First-principles data

We ran LDA on substitutional Cd on the Mn site in CsMnF₄ [P4/n, tetragonal] (1/4 substitution) and found that its net magnetic moment of the simulation cell (spin only) is 11 Bohr magnetons and its highest spin moment of any atom is 3.719 Bohr magnetons.
We ran r²SCAN+D3(BJ)-ATM on a neutral missing Cd atom (site 6 of 6) in Cd₆SSeTe₄ [P3m1, trigonal] (calculated in a cell of 36 atoms) (remark: doubtful: the moment doesn't fit the electron count, so bands are partly filled on this k-mesh) and found that its net magnetic moment of the simulation cell (spin only) is 1.109 Bohr magnetons and its highest spin moment of any atom is 0.196 Bohr magnetons.
We ran optB88-vdW on substitutional Ge on the Mo site in α-molybdenum trioxide [Pnma, orthorhombic] (12.5% Ge-doped) and found that its net magnetic moment of the simulation cell (spin only) is 2 Bohr magnetons and its highest spin moment of any atom is 0.911 Bohr magnetons.
When Cd substituting for In in InGaAlN3 [Cc] (1 in 6) is calculated with r²SCAN+D4, the net magnetic moment of the simulation cell (spin only) is 0.980 Bohr magnetons and the highest spin moment of any atom is 0.158 Bohr magnetons.
When Mn substituting for Nb in LiNbO2 [P63/mmc] (1 in 8) is calculated with r²SCAN, the net magnetic moment of the simulation cell (spin only) is 2 Bohr magnetons and the highest spin moment of any atom is 3.637 Bohr magnetons.
We ran AK13 on Ni substituting for Zn in stannite Cu2ZnSiTe4 [I-42m] (1 in 4) (remark: doubtful: the moment doesn't fit the electron count, so bands are partly filled on this k-mesh) and found that its net magnetic moment of the simulation cell (spin only) is 1.333 Bohr magnetons and its highest spin moment of any atom is 0.862 Bohr magnetons.
We ran PBEsol on In substituting for Ge (4-fold site) in titanite-type CaGe2O5 [C2/c] (1 in 8) and found that its net magnetic moment of the simulation cell (spin only) is 1 Bohr magnetons and its highest spin moment of any atom is 0.232 Bohr magnetons.
We ran r²SCAN on a neutral missing Na atom (6-fold site) in Na₃InP₂O₈ [C2/m, monoclinic] (calculated in a cell of 42 atoms) and found that its net magnetic moment of the simulation cell (spin only) is 0.989 Bohr magnetons and its highest spin moment of any atom is 0.082 Bohr magnetons.
We ran HSEsol on As substituting for O in ZnO [F-43m] (1 in 16) and found that its net magnetic moment of the simulation cell (spin only) is 1 Bohr magnetons and its highest spin moment of any atom is 0.295 Bohr magnetons.
When substitutional Mn on the Si site in thortveitite-type scandium disilicate (1/6 substitution) is calculated with PBEsol+SOC, the net magnetic moment of the simulation cell (spin only) is 2.998 Bohr magnetons, the highest spin moment of any atom is 2.497 Bohr magnetons and the largest magnitude of the atomic orbital moment μL is 0.033 Bohr magnetons.
We ran r²SCAN on a neutral In vacancy (site 1 of 6) in In6P4AsSb [P3m1] (36-atom cell) (remark: doubtful: the moment doesn't fit the electron count, so bands are partly filled on this k-mesh) and found that its net magnetic moment of the simulation cell (spin only) is 2.542 Bohr magnetons and its highest spin moment of any atom is 0.394 Bohr magnetons.
When substitutional Te on the Se site (site 2 of 3) in La₃MnGaSe₇ [P6₃, hexagonal] (1/28 substitution) is calculated with r²SCAN (remark: not the ground state), the net magnetic moment of the simulation cell (spin only) is 20 Bohr magnetons and the highest spin moment of any atom is 4.472 Bohr magnetons.
We ran HSE06 on substitutional Ge on the Sb site in a sheet of BiSbSeTe₂ (1/7 substitution) (remark: doubtful) and found that its net magnetic moment of the simulation cell (spin only) is 1 Bohr magnetons.
When a neutral missing Mn atom in cubic perovskite rubidium manganese trichloride (calculated in a cell of 40 atoms) is calculated with LDA, the net magnetic moment of the simulation cell (spin only) is 3 Bohr magnetons and the highest spin moment of any atom is 4.205 Bohr magnetons.
When a neutral missing Hf atom in Ba₂HfTe₄ [P2₁/m, monoclinic] (calculated in a cell of 28 atoms) is calculated with r²SCAN, the net magnetic moment of the simulation cell (spin only) is 2 Bohr magnetons.
When a neutral missing Na atom (site 2 of 2) in Na₂ScAgF₆ [R3, rhombohedral] (calculated in a cell of 30 atoms) is calculated with PBEsol, the net magnetic moment of the simulation cell (spin only) is 1 Bohr magnetons and the highest spin moment of any atom is 0.441 Bohr magnetons.